{"formula": "tetragonal rutile SnO₂", "case": "Mg substitutional on Sn (Mg_Sn), -1 charge state with 1 unpaired e⁻", "xc": "GGA-PBEsol", "remark": "sensitive to a small gap between the defect's levels", "Mg–O bond-stretching stiffness for each of the 2 O atoms closest to Mg [eV/Å²]": 3.6, "radial force constant per pair for the 3rd to 6th shortest Mg–O distances [eV/Å²]": 2.8}